{"compound": "bare (111) face of copper", "system": "(cyclopentadienyl)tris(dimethylamido)hafnium adsorbed on a full inhibitor layer of methanesulfonic acid (bound by MeSO3H → CH3SO3* + ½ H2; 5.4 per nm²), simulation cell cross-section 1.48 nm²", "method": "optB88-vdW//r2SCAN+rVV10", "remark": "not checked against measurements; the reference layer relaxed to a lower form", "molecular adsorption energy (negative if bound) [eV]": -0.93}
{"compound": "anion dissociation (InFBr2⁻ → InBr2 + F⁻, gas phase)", "method": "ωB97M-V//ωB97X-D3(BJ)", "remark": "not checked against measurements", "dissociation energy at 0 K [eV]": 3.56}
{"compound": "O interstitial in 1:4:1 (In:Ga:Zn) amorphous In-Ga-Zn oxide", "system": "site relaxing to a peroxide at q = 0, d(O–Ga) = 1.90 Å and d(O–Zn) = 2.00 Å on the first O, d(O–Ga) = 2.00, 2.18 Å on the second", "method": "HISS", "remark": "a learned potential made the glass; not checked against measurements, and a related check on crystals missed; one site in one model", "transition level below conduction band (0/-2) [eV]": 2.29, "transition level above valence band (0/-2) [eV]": 1.65}
{"compound": "a C dangling bond (backed by three Si) near the interface of nitrided SiO2 on 4H-SiC(11-20)", "system": "0.8 Å into the 4H-SiC from interface 2", "method": "HISS", "remark": "one site in one model; the same calculation in HSE06 failed its lab check", "transition level above valence band of 4H-SiC (0/-1) [eV]": 2.18}
{"compound": "aqueous cleavage of the Si-N bond of SiH-NH at a corner of the cage Si4(NH)6, whose other corners bear H (a cluster model of silicon nitride) by water", "system": "3 further explicit waters, in pure water, a second alternative to the lowest path found, associative path", "method": "ωB97M-V/SMD//B3LYP-D4", "remark": "this method missed its lab check; ωB97M-V's Si-N barriers are far below those from measured etch rates", "Gibbs energy barrier at 25 °C (largest rise from the reactants or any minimum reached first) [kJ/mol]": 85.2}
{"compound": "H interstitial in amorphous In-Zn-O (In:Zn = 1:2)", "method": "DD-PBE0", "remark": "a learned potential made the glass; the activation energy is too high, to judge by measurements", "standard deviation over samples of the long-range migration barrier from the deepest site (charge +1) [eV]": 0.12}
{"compound": "zinc-blende GaAs", "space_group": "F-43m", "system": "B on Ga's site next to a vacancy of As, in its lowest form at each charge", "method": "DD-r2SCAN", "transition level above valence band (+3/+1) [eV]": 0.07, "pressure coefficient of the transition level's height above the valence band (+3/+1) [meV/GPa]": -96, "pressure coefficient of the transition level's depth below the conduction band (+3/+1) [meV/GPa]": 210}
{"compound": "a-TiO2 with an OH site density of 4.1 sites/nm²", "system": "tricarbonyl(trimethylenemethane)ruthenium adsorbed on a full inhibitor layer of aniline (bound by aniline + OH* → C6H6N* + H2O; 2.7 per nm²), less one molecule per cell,, simulation cell cross-section 1.46 nm²", "method": "transition-state theory on rev-vdW-DF2//r2SCAN+rVV10", "remark": "not checked against measurements; one patch of a glass that a learned potential made; with estimated vibrations", "Arrhenius activation energy of molecular desorption (250 °C) [eV]": 0.53, "log10 of the rate constant of molecular desorption in s⁻¹ (150 °C)": 11.2, "log10 of the rate constant of molecular desorption in s⁻¹ (250 °C)": 12.5}
{"compound": "a-InGaZnO (In:Ga:Zn = 4:2:3)", "system": "In atom (bonded to 5 O; 3.36 Å from the defect) at an O vacancy (charge +2; the missing O was bonded to 2 In and 2 Zn; nearest metals In at 2.2 Å, Zn at 2.3 Å, Zn at 2.4 Å, In at 2.5 Å and In at 3.4 Å)", "method": "r2SCAN meta-GGA", "remark": "not checked against measurements; a learned potential made the glass; without the cell's charged background, about 0.2 eV higher per unit of positive charge; with the core hole its sign may differ", "initial-state In 1s binding-energy shift (relative to its element's mean in the defect-free film) [eV]": 0.14, "initial-state In 1s binding-energy shift (relative to the same atom without the defect) [eV]": -0.06}
{"compound": "a-InGaZnO (In:Ga:Zn = 5:1:6)", "system": "Zn atom (bonded to 5 O; 3.35 Å from the defect) at interstitial H (charge -1; as H on metal; nearest metals In at 1.9 Å, Zn at 1.9 Å, Zn at 3.0 Å, In at 3.1 Å and In at 3.3 Å)", "method": "r2SCAN meta-GGA", "remark": "not checked against measurements; a learned potential made the glass; usually not the lowest form at this charge; without the cell's charged background, about 0.2 eV higher per unit of positive charge; with the core hole its sign may differ", "initial-state Zn 1s binding-energy shift (relative to its element's mean in the defect-free film) [eV]": -0.29, "initial-state Zn 1s binding-energy shift (relative to the same atom without the defect) [eV]": -0.01}
{"compound": "Si-substituted ZrO2 (monoclinic, P21/c) with a Si cation fraction of 6.25%", "system": "+3% biaxial strain relative to the polar phase's (111) plane, lowest-energy orientation for this phase, one Zr30Si2O64 SQS cell", "method": "HSE06 on r2SCAN+rVV10 geometries", "remark": "not checked against measurements", "calculated band gap (counting any defect levels) [eV]": 5.19}
{"compound": "GaP", "space_group": "F-43m", "system": "perfect a/2⟨110⟩ edge dislocation with a ⟨110⟩ line on {001}, Burgers vector 1/2⟨110⟩, line along ⟨110⟩, glide plane (001), core structure: 5/7 ring, dipole array with cores 19 Å apart", "method": "HSE06 on r2SCAN geometries", "remark": "not checked against measurements; the crystal between the cell's cores is strongly sheared", "line energy (core and elastic parts, mean of the Ga and P cores) [eV/Å]": 1.189}
{"compound": "amorphous In-Zn oxide (In:Zn = 2:1)", "system": "O atom (bonded to 2 In and 2 Zn at 1.97 to 2.30 Å), defect-free, quenched sample 2", "method": "r2SCAN meta-GGA", "remark": "such values missed their lab check; a learned potential made the glass", "quadrupole coupling C_Q of ¹⁷O [MHz]": 2.42, "field-gradient asymmetry η": 0.38}
{"compound": "diamond cubic Si", "system": "substitutional arsenic atom complexed with a single vacancy, total magnetic moment 1 μB for q = 0 and 0 μB for q = -1", "method": "DD-r2SCAN", "remark": "the spin is unsure; a lower electronic state was found; such barriers missed their lab check, and real ones can be far lower", "classical capture barrier from the configuration-coordinate curves (electron capture at charge 0) [eV]": 0.02, "Marcus capture barrier (electron capture at charge 0) [eV]": 0.00}
{"compound": "the gas-phase dissociative electron attachment e⁻ + AlOI → AlI + O⁻", "method": "CCSD(T)//ωB97X-D3(BJ)", "remark": "not checked against measurements", "thermochemical threshold energy at 0 K [eV]": 3.06}
{"compound": "polar orthorhombic (Pca21) HfO2 with Mn on 6.25% of the cation sites and compensating vacancies on 3.12% of the O sites", "system": "stress-free, single Hf30Mn2O62 special quasirandom structure, collective polarization reversal through the nonpolar tetragonal intermediate", "method": "DFT (PBEsol)", "remark": "not checked against measurements", "switching barrier [meV per formula unit]": 56.4, "energy of the reversed state relative to the start, with the dopants left in place [meV per formula unit]": 21.0, "spontaneous polarization (half the charge switched along c) [μC/cm²]": 46.8}
{"compound": "gas-phase reaction SnCl4 + H2O → SnCl3(OH) + HCl", "method": "PBE0-D3(BJ)", "remark": "not checked against measurements", "reaction enthalpy at 298 K [kJ/mol]": 58.7, "reaction entropy at 298 K and 1 bar [J/(mol K)]": 28}
{"compound": "polar orthorhombic (Pca21) ZrO2 with La on 6.25% of the cation sites and compensating vacancies on 1.56% of the O sites", "system": "(111) film, +1% biaxial strain, one Zr30La2O63 SQS", "method": "HSE06 on r2SCAN+rVV10 geometries", "remark": "not checked against measurements", "calculated band gap (counting any defect levels) [eV]": 4.92}
{"compound": "β-Si3N4(0001) (NH2: 6.0 nm⁻², NH: 6.0 nm⁻²)", "system": "band of the antisymmetric N-H stretch of weakly hydrogen-bonded NH2 bonded to Si (4 modes per cell) at the reacting site before the step N-H* + Hf(MeCp)2Me(OMe) → N-Hf(MeCp)2(OMe)* + CH4, supercell cross-section 1.5 nm²", "method": "DFT (PBEsol)", "remark": "such values missed their lab check in r2SCAN+rVV10", "harmonic wavenumber (intensity-weighted mean) [cm-1]": 3509}
{"compound": "electron-impact ion-pair formation from gas-phase MoCl3 giving MoCl2⁺ and Cl⁻", "method": "ωB97M-V//ωB97X-D3(BJ)", "remark": "not checked against measurements", "thermochemical threshold energy at 0 K [eV]": 9.04}
{"compound": "wurtzite AlN", "space_group": "P6_3mc", "system": "substitutional phosphorus on the aluminum site, +2 charge state, 1 × 10²⁰ defects per cm³, excluding scattering by free carriers, isotropic average", "method": "PBEsol (partly with r2SCAN force constants) + T-matrix and Boltzmann transport", "remark": "the same calculation in r2SCAN missed its lab check on dopants that give free carriers; the defect's scattering is probably a little low", "lattice thermal conductivity at 300 K (with only the defect's force-constant change) [W/(m K)]": 233}
{"compound": "H in place of N at the 180° domain wall on (11-20) in wurtzite AlN", "system": "the armchair inversion boundary, charge +2, one defect per 107 Å² of wall, wall moving held flat", "method": "PBEsol on r2SCAN+rVV10 geometries", "remark": "not checked against measurements; uncorrected for its images' field, which can attract the wall", "barrier for the wall to step through the defect (easier direction) [eV]": 1.561, "barrier for the wall to step through the defect (harder direction) [eV]": 1.561, "highest overall climb for the wall to pass the defect (easier direction) [eV]": 2.261, "highest overall climb for the wall to pass the defect (harder direction) [eV]": 2.263}
{"compound": "m-ZrO2(-111) hydroxylated with 4.5 bridging OH nm⁻²", "system": "reaction O-H* + MoOF4 → O-MoOF3* + HF, simulation cell cross-section 1.33 nm²", "method": "r2SCAN+rVV10", "remark": "not checked against measurements; other bonds change too", "reaction energy (from the separated reactants to the separated products) [eV]": -2.24, "desorption energy of the gaseous product [eV]": 0.93}
{"compound": "monoclinic Ga2O3", "system": "substitutional cobalt on the gallium site, charge -1, spin 3/2, on the Ga site with 6 O at a mean 2.00 Å, about Cs symmetry, nucleus: Ga with 6 O at 1.89 to 2.12 Å, 3.02 Å from the atom with the most spin, mean of 2 alike", "method": "DD-PBE0 on HSE06 geometries", "remark": "the isotropic part lacks core polarization", "isotropic ⁶⁹Ga hyperfine coupling a [MHz]": -4.88, "axial ⁶⁹Ga hyperfine coupling b (A∥ = a + 2b) [MHz]": 0.58}
{"compound": "gaseous TaH2Cl", "system": "name: chlorodihydridotantalum", "method": "ωB97X-D3(BJ)", "Hirshfeld charge on the Ta atom [e]": 0.47, "Hirshfeld charge on each H atom [e]": -0.16, "Hirshfeld charge on the Cl atom [e]": -0.15, "Hirshfeld spin population on the Ta atom": 1.93, "Hirshfeld spin population on each H atom": 0.02, "Hirshfeld spin population on the Cl atom": 0.02}
{"compound": "brookite-type TiO2 with 1 Pb on the Ti sublattice and 1 vacancy on the O sublattice per 8 formula units", "system": "most stable arrangement identified, P1 cell fully relaxed at 0 GPa", "method": "HSE06 on r2SCAN+rVV10 geometries", "remark": "not checked against measurements; the brookite cell is partly reconstructed; the brookite cell's phonons weren't tested", "calculated band gap [eV]": 3.74}
{"compound": "tetragonal (P42/nmc) ZrO2 with Ce on 3.12% of the cation sites", "system": "stress-free, one quasi-random Zr31CeO64 cell", "method": "HSE06 on r2SCAN+rVV10 geometries", "remark": "not checked against measurements", "highest filled level relative to the polar Pca21 phase's (aligned at the anions) [eV]": -0.21, "lowest empty level relative to the polar Pca21 phase's (aligned at the anions) [eV]": 0.11}
{"compound": "thermal ALD of CoSi2 on Si-terminated CoSi2(111) from CoCp(CO)2, then SiH3N(CH3)2", "system": "doses: 10 Pa for 2 s then 100 Pa for 10 s, with 5 s purges", "method": "a mean-field microkinetic model on rev-vdW-DF2 (worse than guessing on published processes)", "remark": "this model missed its lab check; growth from the precursor alone may be false; the model has no sink for the precursor's carbon, so any that stays limits growth; no growth of CoSi2, with solid C favoured; that may be false, as this functional puts deposition too far uphill", "net Co growth per cycle (100 °C) [atoms/nm²]": 0.00, "net Si growth per cycle (100 °C) [atoms/nm²]": 0.00, "net Co growth per cycle (200 °C) [atoms/nm²]": 0.00, "net Si growth per cycle (200 °C) [atoms/nm²]": 0.00, "net Co growth per cycle (300 °C) [atoms/nm²]": 0.00, "net Si growth per cycle (300 °C) [atoms/nm²]": 0.00}
{"compound": "polar orthorhombic (Pca21) ZrO2 with Mn on 9.38% of the cation sites and compensating vacancies on 4.69% of the O sites", "system": "stress-free, one quasi-random Zr29Mn3O61 cell", "method": "r2SCAN+rVV10", "remark": "a more distorted form of the stress-free polar phase is lower", "effective coordination number of Mn": 5.2, "mean bond length of Mn [Å]": 2.137, "effective coordination number of Zr": 6.5, "mean bond length of Zr [Å]": 2.137, "effective coordination number of O": 3.4, "mean bond length of O [Å]": 2.138}
{"compound": "an O vacancy holding two H in amorphous InGaZnO4 of low density (5.24 g/cm³)", "method": "r2SCAN meta-GGA", "remark": "a learned potential made the glass; not checked against measurements", "standard deviation over sites of the reaction energy per H of filling the vacancy from H2 gas (charge 0 when empty and 0 when filled, Fermi level at the conduction band minimum) [eV]": 0.16, "standard deviation over sites of the reaction energy per H of filling the vacancy from H2 gas (charge +2 when empty and 0 when filled, Fermi level at the conduction band minimum) [eV]": 0.26}
{"compound": "amorphous-phase In2O3", "system": "O atom (bonded to 4 In; 3.73 Å from the defect) at an O vacancy holding two H (charge 0; as two H on metals; the missing O was bonded to 4 In; nearest metals In at 2.0 Å, In at 2.2 Å, In at 2.3 Å, In at 2.6 Å and In at 3.7 Å)", "method": "LAK on r2SCAN geometries", "remark": "such values missed their lab check; a learned potential made the glass", "quadrupole coupling C_Q of ¹⁷O [MHz]": -2.73}
{"compound": "a-InGaZnO (In:Ga:Zn = 3:1:2)", "system": "In atom (bonded to 5 O and 1 H; to 6 O without the defect; 2.00 Å from the defect) at an O vacancy holding one H (charge -1; as H on metal; the missing O was bonded to 3 In; nearest metals In at 1.5 Å, In at 2.2 Å, Ga at 2.5 Å, In at 2.7 Å and In at 3.5 Å)", "method": "LAK on r2SCAN geometries", "remark": "such values missed their lab check, which had only other elements; a learned potential made the glass; it may ionize in a larger cell; metals trap two of the electrons, and in HSE06 such forms are almost never as stable as charge +1; includes a lasting rearrangement of the glass", "quadrupole coupling C_Q of ¹¹⁵In [MHz]": 144}